Computed values

Q: What does MS-B86bl give for Ca₄Zn₂N₂BiSb [Pm] (remark: doubtful: it includes the strain energy of another functional's geometry)?
A: The mixing energy relative to Ca₂ZnNBi and Ca₂ZnNSb in the P21/m structure is 1.245 meV atom⁻¹.